Simulation summary

[RPBE//r²SCAN+rVV10] amorphous Si2N2O with 1.7 NH2, 3.4 OH and 3.4 NH per nm², etch step (*NH)2(*O)SiF + H2O(g) → (*NH)(*O)SiF(OH) + *NH2 (H2O breaking the Si-N back bond), at the Si that starts bonded to F at 1.59, O at 1.64, N at 1.69 and N at 1.71 Å, whose 1.71 Å bond breaks, 1.18 nm² cell (remark: not checked against measurements; its edge-sharing tetrahedra may be unusually reactive; one patch of a glass that a learned potential made; one site of one small amorphous model; the surface is metastable, as it has a lower form): reaction energy (from the separated reactants to the product) = -0.35 eV
[rev-vdW-DF2] MoCl on Si-terminated Mo₅Si₃(110): net Bader charge on the adsorbate = -0.01 e, work function change on adsorption (one adsorbate per 1.01 nm²) = 0.37 eV, highest harmonic wavenumber of the adsorbate = 399 cm-1
[r²SCAN+rVV10] hexagonal CdSe, As incorporated on the Se sublattice (As_Se) (remark: this charge state isn't settled): local moment on the As atom (charge 0, in its PAW sphere) = 0.22 μB
[HSE06 on r²SCAN geometries] amorphous In-Ga-Zn oxide (In:Ga:Zn = 2:1:1), O atom (of a hydroxyl; neighbours Zn at 1.91 Å (which has 4 O), Zn at 2.00 Å (3 O); H at 0.979 Å; 0.98 Å from the defect) at interstitial H (charge -1; as a hydroxyl; nearest metals Zn at 2.5 Å, Zn at 2.6 Å, In at 2.6 Å, In at 2.8 Å and Ga at 2.8 Å) (remark: such values missed their lab check; a learned potential made the glass; metals trap two of the electrons, and in HSE06 such forms are almost never as stable as charge +1; includes a lasting rearrangement of the glass): quadrupole coupling C_Q of ¹⁷O = -5.98 MHz, field-gradient asymmetry η = 0.70
[ωB97M-V//ωB97X-D3(BJ)] gaseous SbCl5, name: antimony pentachloride: Cl 3p share of the extra electron's orbital in the relaxed anion = 61 %, Sb 5s share of the extra electron's orbital in the relaxed anion = 26 %, Sb 5p share of the extra electron's orbital in the relaxed anion = 10 %, root-mean-square radius of the extra electron's orbital in the relaxed anion = 2.4 Å
[RPBE//rev-vdW-DF2] Al–ligand bond cleavage on Al-terminated Al₃Ta(110) (Al(N(CH₃)₂)F* → AlF* + N(CH₃)₂*): activation barrier from the adsorbed reactant = 1.08 eV
[RPBE] YSi in Cmcm, exchange of a host Y atom with a neighboring Y vacancy, d = 3.69 Å, Δ(x, y, z) = (-0.5, -0.22, -0.5) in fractional coordinates (remark: not checked against measurements): energy barrier = 2.03 eV
[DFT (LDA)] AlN (wurtzite), Sc content 41.7% of all cation sites, adjacent basal planes filled in turn by Sc, free of stress, Al₂₈Sc₂₀N₄₈ per cell, coherent 180° polarization switching through the hexagonal layered form: spontaneous polarization (half the charge switched along c) = 114.6 μC/cm²
[scalar-relativistic r²SCAN] an isolated pair of neutral Cr and Au atoms, lowest electronic state found, positive if the Au end is positive: dipole moment (0.3 Å apart) = -1.02 D, dipole moment (0.35 Å apart) = 0.65 D, dipole moment (0.4 Å apart) = 1.79 D, dipole moment (0.45 Å apart) = 2.36 D, dipole moment (0.5 Å apart) = 2.79 D, dipole moment (0.6 Å apart) = -2.54 D
[r²SCAN+rVV10] Pbcn-phase Hf₀.₅Zr₀.₅O₂ supercell with substitutional doping of 12.5 Nb per 100 cations and 6.25 N per 100 anions, σ = 0, single SQS configuration, Hf₁₄Zr₁₄Nb₄O₆₀N₄: effective coordination number of O = 2.9, mean bond length of O = 2.082 Å, effective coordination number of N = 2.3, mean bond length of N = 1.976 Å
[ωB97M-V/SMD//B3LYP-D4 with no outer waters] CoCl(H₂O)₅⁺ (aq), octahedral, spin multiplicity 4: Wiberg bond order from Co to Cl = 0.29, lowest Wiberg bond order from Co to water = 0.14, highest Wiberg bond order from Co to water = 0.15
[optB88-vdW//r²SCAN+rVV10] TiN (100), bare, reaction [C2H5O]* + HfCl4 → Cl* + [C2H5O]HfCl3 at a full inhibitor layer of ethanol (bound by EtOH → C2H5O* + ½ H2; 6.7 per nm²), A = 1.78 nm² per cell (remark: not checked against measurements): reaction energy (from the separated reactants to the separated products) = 0.29 eV
[rev-vdW-DF2] reaction RuF* + H* → Ru* + HF* on Ru/Si-terminated CsCl-type RuSi(110) (remark: the saddle is only one stage's, and another may be higher; DFT didn't follow the whole path): Ru-F distance in the transition state (breaking bond) = 4.42 Å, F-H distance in the transition state (forming bond) = 0.94 Å, magnitude of the transition state's imaginary frequency (rigid slab) = 78 cm-1, net Bader charge on the adsorbate in the transition state = -0.68 e, zero-point correction to the forward barrier = 0.04 eV
[r²SCAN+rVV10] amorphous Ta₂O₅ surface bearing 4.7 OH groups per nm², reaction O-H* + Hf(NEtMe)4 → O-Hf(NEtMe)3* + HNEtMe (Hf(NEtMe)4 = tetrakis(ethylmethylamido)hafnium), A = 1.27 nm² per cell (remark: not checked against measurements; one patch of a glass that a learned potential made; the slab has a lower form): reaction energy (from the separated reactants to the adsorbed products) = -2.91 eV, reaction energy (from the separated reactants to the separated products) = -1.89 eV, desorption energy of the gaseous product = 1.02 eV
[r²SCAN+rVV10//rev-vdW-DF2] dissociation of adsorbed MoO₂(NH₃)Cl into adsorbed MoO₂(NH₂)Cl and H on Mo/N-terminated β-Mo₂N(001) (remark: this method puts whole depositions too far uphill): reaction energy (each species adsorbed separately) = -1.17 eV
[LC-ωPBE-D3(BJ)/SMD//B3LYP-D4] splitting of the Si–Si bond of the SiGe model cluster SiH(GeH₃)(SiH₃)-SiH₃ on reaction with the F⁻ anion under aqueous conditions, 3 extra explicit H2O, [etchant] = 1 M, associative pathway (remark: this method missed its lab check; the change with temperature is unreliable): log10 of the Eyring rate per bond in s⁻¹ (80 °C, 1 mol/L of etchant) = -8.2
[DFT-r2SCAN] polar orthorhombic Hf₀.₅Zr₀.₅O₂ with Ce substituting for 12.5% of the cations, (001) thin film under +2% epitaxial strain, equal biaxial, one Hf₁₄Zr₁₄Ce₄O₆₄ SQS supercell, single-domain, Cartesian 1 along the longest lattice vector of the polar cell, 3 along +P with fluorite as the zero of polarization (remark: not checked against measurements): elastic constant C44 = 78 GPa, elastic constant C55 = 50 GPa, elastic constant C66 = 86 GPa
[r²SCAN ΔSCF on HSE06 geometries] a-ZrO₂-coated a-Al₂O₃, O atom (bonded to 2 Al at 1.77 to 1.83 Å and 1 Zr at 2.15 Å; 0.1 Å into the amorphous Al2O3 from the interface) in a stack (remark: atoms' shifts narrowly missed their lab check; one small model of the interface; includes this model's interface dipole): core-level O 1s binding-energy shift (relative to the mean line inside the amorphous ZrO2) = 0.85 eV
[r²SCAN+rVV10] pristine Mo(110), surface Mo atom (bonded to H and 10 Mo, and to Si of the adsorbate; level with the adsorbate-free surface's top heavy atom) beside the adsorbed product of the step SiH2Cl* → SiH2* + Cl* (earlier: SiH2Cl2 dissociates at its bond to Cl), at a coverage of 0.89/nm² (remark: the product may have lower forms): bond length Mo-H = 1.83 Å, shortest bond length Mo-Mo = 2.65 Å, longest bond length Mo-Mo = 3.23 Å, bond length Mo-Si (to the adsorbate) = 2.47 Å
[DFT-HSE06] an adatom of Co on free-standing monolayer 2H-MoTe2 (remark: the same atoms are lower as another defect; such sites, shapes and spins missed their lab check): Bader charge of the Co atom (charge 0) = 0.38 e, distance from the Co atom to its nearest neighbour, Te (charge -1) = 2.52 Å, height of the Co atom above the sheet's outer atomic plane (charge -1) = 1.24 Å, Bader charge of the Co atom (charge -1) = 0.34 e
[PBEsol on r²SCAN geometries] TiN(001)/amorphous HfO₂/TiN(001) with an excess of 5.2 O atoms nm⁻², Al on N's site (0.7 Å outside the electrode's outer plane; nearest its centre are Al at 0.0 Å, O at 1.7 Å and O at 1.8 Å) in a stack (remark: atoms' shifts narrowly missed their lab check; one small model of the interface; the stack has a lower, rebuilt form; includes a wider rearrangement of the stack; atoms move off their sites): initial-state Hf 4f binding-energy shift caused by the defect (one atom 3.5 Å from the defect's centre) = -0.02 eV, initial-state Ti 2p binding-energy shift caused by the defect (one atom 3.5 Å from the defect's centre) = -0.23 eV, initial-state Ti 2p binding-energy shift caused by the defect (one atom 3.6 Å from the defect's centre, the lower in value of 2 sorts there) = -0.14 eV, initial-state Ti 2p binding-energy shift caused by the defect (one atom 3.6 Å from the defect's centre, the higher in value of 2 sorts there) = -0.05 eV
[HSE06 on r²SCAN+rVV10 geometries] T-phase (P42/nmc) HfO₂ (001) film with 6 layers of metal ions and vacuum on both sides, indexed with a = 3.6 Å, b = 3.6 Å, c = 5.2 Å, 2 × (O → NH) per 25 Å² on each surface (remark: not checked against measurements; it may have no barrier to the lower form; sensitive to the arrangement of H; only metastable; the k-mesh can miss a band edge): ionisation energy (mean of both faces) = 5.04 eV, electron affinity (mean of both faces) = 1.23 eV, computed band gap (counting any surface states) = 3.8 eV
[PBE0-D3(BJ)//ωB97X-D3(BJ)] gas-phase dissociative ionization e⁻ + MgH(OEt) → Mg(OEt) + H⁺ + 2 e⁻ (remark: not checked against measurements): thermochemical threshold energy at 0 K = 16.42 eV
[DFT-PBEsol] polar orthorhombic (Pca21) ZrO2 with Sr on 6.25% of the cation sites and Mo on 6.25% of the cation sites, stress-free, one quasi-random Zr28Sr2Mo2O64 cell, single domain, axis 1 the long one and 3 along the polarization as counted from fluorite (remark: not checked against measurements; uncertain, as one strain is very soft): piezoelectric constant d31 = -6.8 pm/V, piezoelectric constant d32 = -3.1 pm/V, piezoelectric constant d15 = -4.7 pm/V, piezoelectric constant d24 = 12.9 pm/V